When wurtzite InN [P63mc] (+3.38% shear strain between [1-100] and [11-20]) is calculated with GFN1-xTB (tight binding), the energy difference ΔE with respect to the unstrained lattice is 1.911 meV/atom and the stress in shear is 1.038 GPa.
We ran PET-OMat-S (machine-learned potential) on barium orthovanadate (Ba3V2O8) [R-3m, #166] (biaxially strained by +2% in the (0001) plane) and found that its energy difference ΔE with respect to the unstrained lattice is 4.320 meV/atom and its average in-plane stress (tensile positive) is 2.022 GPa.
We ran PET-OMAD-S (machine-learned potential) on Hf3Mn2Si4 [C2/m, #12] (biaxially strained by +0.75% in the (001) plane) and found that its energy difference ΔE with respect to the unstrained lattice is 1.797 meV/atom and its average in-plane stress (tensile positive) is 2.511 GPa.
We ran PET-MAD-S 1.6 (machine-learned potential) on Sc6AsN5 [P31m] (-0.5% biaxial strain in the (0001) plane) and found that its energy difference ΔE with respect to the unstrained lattice is 0.294 meV/atom and its average in-plane stress (tensile positive) is -0.584 GPa.
We ran GGA-PBEsol on ZnCu2O4 [I4_1/a, #88] (biaxially strained by +1.2% in the (001) plane) and found that its energy difference ΔE with respect to the unstrained lattice is 1.957 meV/atom and its average in-plane stress (tensile positive) is 2.890 GPa.
We ran r²SCAN on Mg2ZnSe2Te [I-4m2] (+3.38% shear strain between [100] and [001]) and found that its energy difference ΔE with respect to the unstrained lattice is 2.292 meV/atom and its stress in shear is 0.793 GPa.
We ran GGA-PBEsol on In4BNP4 [R3m] (-3.6% uniaxial strain along [0001]) and found that its energy difference ΔE with respect to the unstrained lattice is 13.14 meV/atom and its axial stress under uniaxial loading (tensile positive) is -5.568 GPa.
We ran r2SCAN+D3(BJ) on fcc gold (under uniaxial strain of +2.4% in the [110] direction, other dimensions fixed) (remark: doubtful: the k-mesh, or the interpolation on it, may be too coarse) and found that its energy difference ΔE with respect to the unstrained lattice is 3.788 meV/atom and its axial stress under uniaxial loading (tensile positive) is 3.314 GPa.
We ran PET-OMat-S (machine-learned potential) on Hg2CuTi-type GaFeTi2 (uniaxial strain ∥ [111]: -1.2%) and found that its energy difference ΔE with respect to the unstrained lattice is 1.224 meV/atom and its axial stress under uniaxial loading (tensile positive) is -2.278 GPa.
When HfRuRhIn [P-43m] (+1.5% biaxial strain in the (111) plane) is calculated with GAM, the energy difference ΔE with respect to the unstrained lattice is 7.596 meV/atom and the average in-plane stress (tensile positive) is 5.302 GPa.
When SbAlCl6 [C2/m, #12] (biaxially strained by -1% in the (010) plane) is calculated with CHGNet 0.3.0+D3(BJ) (machine-learned potential), the energy difference ΔE with respect to the unstrained lattice is 0.260 meV/atom and the average in-plane stress (tensile positive) is -0.139 GPa.
We ran rev-vdW-DF2 on Bi4SSeTe4 [R3m, #160] (uniaxial strain ∥ [11-20]: -2%) and found that its energy difference ΔE with respect to the unstrained lattice is 2.184 meV/atom and its axial stress under uniaxial loading (tensile positive) is -1.095 GPa.
When Al7Cu6Co [P2/m, #10] (biaxially strained by -0.75% in the (001) plane) is calculated with r²SCAN, the energy difference ΔE with respect to the unstrained lattice is 0.704 meV/atom and the average in-plane stress (tensile positive) is -1.371 GPa.
When Mg2Cd5Te7 [R3m, #160] (under uniaxial strain of -2.4% in the [0001] direction, other dimensions fixed) is calculated with PET-OMat-S (machine-learned potential), the energy difference ΔE with respect to the unstrained lattice is 3.748 meV/atom and the axial stress under uniaxial loading (tensile positive) is -1.414 GPa.
When B1 cadmium selenide ([110], [001] shear strain component = +1.8%) is calculated with HSEsol, the energy difference ΔE with respect to the unstrained lattice is 0.704 meV/atom and the stress in shear is 0.573 GPa.
When tiemannite (mercury selenide) ([001], [110] shear strain component = +4.5%) is calculated with GGA-PBEsol, the energy difference ΔE with respect to the unstrained lattice is 3.956 meV/atom and the stress in shear is 0.996 GPa.
When Sn4S6SeTe [R3m, #160] ([11-20], [0001] shear strain component = +5.4%) is calculated with PET-OMat-S (machine-learned potential), the energy difference ΔE with respect to the unstrained lattice is 4.942 meV/atom and the stress in shear is 1.135 GPa.
When CuAg2Li3 [Amm2, #38] (biaxially strained by -3% in the (001) plane) is calculated with MACE-MPA-0 (machine-learned potential), the energy difference ΔE with respect to the unstrained lattice is 6.359 meV/atom and the average in-plane stress (tensile positive) is -2.242 GPa.
We ran OFR2 on ScTiPd6 [P4/mmm] (-2% biaxial strain in the (001) plane) and found that its energy difference ΔE with respect to the unstrained lattice is 8.591 meV/atom and its average in-plane stress (tensile positive) is -5.014 GPa.
We ran r²SCAN on Al2Ga4PSb5 [R3, #146] (biaxially strained by -3% in the (10-10) plane) and found that its energy difference ΔE with respect to the unstrained lattice is 20.20 meV/atom and its average in-plane stress (tensile positive) is -3.921 GPa.
When Fe5Si [P-3m1, #164] (biaxially strained by -0.5% in the (0001) plane) is calculated with r2SCAN+rVV10 (remark: doubtful), the energy difference ΔE with respect to the unstrained lattice is 0.741 meV/atom and the average in-plane stress (tensile positive) is -2.097 GPa.
We ran MACE-MPA-0 (machine-learned potential) on Ni3Fe2V [P4/mmm, #123] (biaxially strained by +1.6% in the (001) plane) and found that its energy difference ΔE with respect to the unstrained lattice is 5.481 meV/atom and its average in-plane stress (tensile positive) is 4.547 GPa.
We ran GGA-PBEsol on CsTcF6 [R-3m] (+3% biaxial strain in the (0001) plane, other dimensions held) and found that its energy difference ΔE with respect to the unstrained lattice is 0.888 meV/atom and its average in-plane stress (tensile positive) is 0.666 GPa.
When SnAlFe [I4mm, #107] (biaxially strained by +0.75% in the (001) plane) is calculated with LAK (remark: doubtful: the cells may be in different spin or electronic states, so their differences needn't come from the stated change), the energy difference ΔE with respect to the unstrained lattice is -7.680 meV/atom.
When Sn2Ru [I4/mcm, #140] (uniaxial strain ∥ [100]: -0.8%) is calculated with PET-OMat-S (machine-learned potential), the energy difference ΔE with respect to the unstrained lattice is 0.546 meV/atom and the axial stress under uniaxial loading (tensile positive) is -1.133 GPa.
When In3Ag3Y2Gd [Amm2, #38] (biaxially strained by -0.5% in the (001) plane) is calculated with PET-OMat-S (machine-learned potential), the energy difference ΔE with respect to the unstrained lattice is 0.362 meV/atom and the average in-plane stress (tensile positive) is -0.507 GPa.
We ran MACE-MPA-0 (machine-learned potential) on Na3AuTe2 [I4132] (+3.6% uniaxial strain along [111], other dimensions held) and found that its energy difference ΔE with respect to the unstrained lattice is 3.926 meV/atom and its axial stress under uniaxial loading (tensile positive) is 1.060 GPa.
When C8H9NSe [P-1, #2] (biaxially strained by +0.75% in the (001) plane) is calculated with PET-OMat-S+D3(BJ) (machine-learned potential) (remark: doubtful: the cell isn't fully relaxed), the energy difference ΔE with respect to the unstrained lattice is 0.054 meV/atom and the average in-plane stress (tensile positive) is 0.066 GPa.
When MoW5Ta [Fmm2, #42] (biaxially strained by -3% in the (001) plane) is calculated with MACE-MPA-0 (machine-learned potential), the energy difference ΔE with respect to the unstrained lattice is 53.57 meV/atom and the average in-plane stress (tensile positive) is -18.50 GPa.
When lithium cyanamide (Li2CN2) [I4/mmm, #139] (biaxially strained by +0.5% in the (001) plane) is calculated with PET-OMat-S (machine-learned potential), the energy difference ΔE with respect to the unstrained lattice is 0.127 meV/atom and the average in-plane stress (tensile positive) is 0.339 GPa.
When PdNb2Ta8 [C2/m, #12] (under uniaxial strain of +1.6% in the [010] direction, other dimensions fixed) is calculated with SevenNet-0 (machine-learned potential), the energy difference ΔE with respect to the unstrained lattice is 3.086 meV/atom and the axial stress under uniaxial loading (tensile positive) is 3.347 GPa.
When SnPb4STe4 [I4/mmm, #139] (uniaxial strain ∥ [001]: -1.6%) is calculated with GGA-PBEsol, the energy difference ΔE with respect to the unstrained lattice is 3.487 meV/atom and the axial stress under uniaxial loading (tensile positive) is -2.256 GPa.